First-principles data

Q: What does r2SCAN molecular dynamics give for the recoil ejection of SiCl from the surface of (2×1)-reconstructed Si(100) surface with one H per dimer atom, of which 6.8 per nm² are then replaced with Cl (kick along the outward normal to the group SiCl as a whole, which has 3 Si-Si bonds to the surface and whose Si lies 1.94 Å below the highest atom, 1.18 nm² cell at 0 K, one trajectory after a recoil of 9.526 eV)?
A: The Δz of SiCl at 120.21 fs is 3.53 Å and the Δz of SiCl at 153.44 fs is 4.01 Å.

Task: estimate the r2SCAN with HSE06 band edges result for H incorporated on the F sublattice in rhombohedral YOF.
Answer: highest stable charge state 2 e

Task: estimate the r2SCAN+rVV10//rev-vdW-DF2 result for the reaction CoH(PF3)4* → Co(PF3)4* + H* on Co/Si-terminated CoSi(100) (remark: the same calculation in rev-vdW-DF2 missed its lab check; no saddle was found on the path; the slab's lower magnetic state isn't used).
Answer: activation energy along the proposed path, from the adsorbed reactant 0.32 eV and highest energy on the proposed pathway, relative to the vapor-phase reactant -0.51 eV

Q: What does r2SCAN+rVV10 give for Ti-doped Pbcn HfO2 (6.25 cat.% Ti) (clamped to the polar phase's (001) plane at -3% biaxial strain, in its own lowest orientation, one quasi-random Hf30Ti2O64 cell)?
A: The effective coordination number of Ti is 5.6, the average length of bonds to Ti is 1.954 Å, the effective coordination number of Hf is 5.8, the average length of bonds to Hf is 2.068 Å, the effective coordination number of O is 2.9 and the average length of bonds to O is 2.059 Å.

Task: estimate the PBEsol ΔSCF on r2SCAN+rVV10 geometries result for an O atom (in C4H12HfO4; bonded to C and Hf; one of 3 alike) of reacted Hf(OMe)4 (split into C3H9HfO3 (on O) and CH3O (on Si)) on amorphous SiO2 with 4.1 F per nm² (coverage 0.69 per nm²) (remark: not checked against measurements; one small patch, and a learned potential made the glass; the surface is metastable, as it has a lower form; other products may be lower).
Answer: change in oxygen 1s binding energy from that of oxygen bonded to carbon and hafnium in hafnium(IV) methoxide vapour -0.06 eV

Task: estimate the r2SCAN result for an In atom (neighbours O at 2.02, 2.07, 2.11 and 2.17 Å; nearest metal Zn at 3.25 Å; 4.5 Å from the defect) at an O vacancy (charge +1; the missing O was bonded to 1 Ga and 3 Zn; nearest metals Ga at 1.8 Å, Zn at 2.5 Å, Zn at 2.5 Å, Zn at 2.7 Å and Zn at 3.7 Å) in InGaZnO4 in a low-density amorphous state at 5.24 g/cm³ (remark: a learned potential made the glass; this form is never the stable one in HSE06).
Answer: Ns↑ − Ns↓ in the atom's PAW sphere 0.002 electrons, p-electron spin moment of the atom within its PAW sphere 0.000 electrons and d contribution to the atomic spin moment inside the PAW sphere 0.000 electrons

Task: estimate the rev-vdW-DF2 result for the reaction CH2CHCH2* + O* → CH2CHCH* + OH* on Ir(111) (remark: not checked against measurements).
Answer: energy change of the surface reaction, each species adsorbed on its own 0.15 eV

Q: What does HSE06 give for interstitial H atom in the vicinity of the a-Al2O3/a-InGa3Zn2O8 interface (5.5 Å into the amorphous InGa3Zn2O8 from interface 2, bonded to 1 O at charge +1, bonded to 2 Ga at charge -1, Fermi level at the VBM of amorphous InGa3Zn2O8, against H2 molecules) (remark: one site in one model; not checked against measurements)?
A: The defect formation energy in charge state +1 is -3.38 eV, the defect formation energy in charge state 0 is 2.31 eV and the defect formation energy in charge state -1 is 3.86 eV.

Q: What does optB88-vdW//rev-vdW-DF2 give for the reaction Ni(Me-amd)2* → Ni(Me-amd)* + Me-amd* on Al/Ni-terminated NiAl(110) (Me-amd: N,N'-dimethylacetamidinate) (remark: this method puts whole depositions too far uphill)?
A: The energy change of the surface reaction, each species adsorbed on its own is -0.05 eV.

Q: What does r2SCAN give for tetragonal (P42/nmc) HfO2 with Mg on 6.25% of the cation sites and compensating vacancies on 3.12% of the O sites (stress-free, one quasi-random Hf30Mg2O62 cell) (remark: the same calculation in r2SCAN+rVV10 missed its lab check; the tetragonal cell is distorted, and is tetragonal only on average)?
A: The E − E_Pca2_1 is 17.1 meV per formula unit.

Q: What does HSE06-D3(BJ)//r2SCAN+rVV10 give for the reaction O-H* + HfI4 → O-HfI3* + HI at a full inhibitor layer of ethanol (bound by EtOH + OH* → C2H5O* + H2O; 5.9 per nm²), less one molecule per cell, on amorphous HfO2 with 6.7 OH per 100 Å² of surface (1.19 nm² cell) (remark: not checked against measurements; a lower path may exist; an unconfirmed saddle; one patch of a glass that a learned potential made)?
A: The ETS relative to the separated reactants is 0.19 eV, the surface reaction barrier starting from the adsorbed state is 1.37 eV and the change in transition-state energy on inhibition, inhibited minus uninhibited, most favourable site on each surface is 2.80 eV.

Task: estimate the r2SCAN + T-matrix and Boltzmann transport result for Sr on C's site in 3C-SiC in F-43m (charge +4, no free-carrier scattering, 1e20 defects/cm³) (remark: this method missed its lab check on dopants that give free carriers; the defect's scattering is probably a little low; rough, as an atom is too loosely held to be harmonic).
Answer: lattice thermal conductivity (T = 300 K, boundary mean free path Λb = 20 nm) 25.8 W/mK, lattice thermal conductivity (T = 300 K, boundary mean free path Λb = 100 nm) 54.2 W/mK and lattice thermal conductivity (T = 300 K, boundary mean free path Λb = 1000 nm) 96.6 W/mK

Task: estimate the transition-state theory on ωB97M-V//PBE0-D3(BJ) result for the gas-phase reaction InMe2Cl + HF → InMeFCl + CH4 (remark: not checked against measurements; the barrier from the reactants' complex may be much higher).
Answer: log10 of the rate per molecule in s⁻¹ at a co-reactant partial pressure of 100 Pa and 200 °C 0.1, log10 of the rate per molecule in s⁻¹ at a co-reactant partial pressure of 100 Pa and 300 °C 0.7 and log10 of the rate per molecule in s⁻¹ at a co-reactant partial pressure of 100 Pa and 400 °C 1.1

Task: estimate the r2SCAN result for Zn on Ga's site next to interstitial H in beta-Ga2O3 in C2/m (charge 0, on the Ga site with 4 O at 1.84 to 1.87 Å, atom: O with 2 Ga at 1.81 to 1.88 Å and 1 Zn at 1.91 Å, 1.9 Å from the defect).
Answer: ground-state Bader charge of O -1.29 e and shift in the QTAIM atomic charge of O from its value in the defect-free crystal 0.01 e

Task: estimate the TASK on r2SCAN geometries result for diamond-structure Si (Fd-3m) in which Al replaces 1.85% of the atoms (N_Al = 9.2×10²⁰ cm⁻³) (periodic array of neutral dopants, at the undoped r2SCAN lattice, no spin-orbit coupling) (remark: the same calculation in HSE06 missed its lab check).
Answer: hole conductivity effective mass 0.350 m₀ and unscreened plasma frequency 1.90 eV

Q: What does scalar-relativistic LDA give for an isolated pair of neutral Y and Nb atoms (lowest electronic state found, spin-unrestricted) (remark: the basis may hold a barely bound electron too tightly; unlike r2SCAN's)?
A: The excess of α over β electrons at an interatomic distance of 0.35 Å is 2.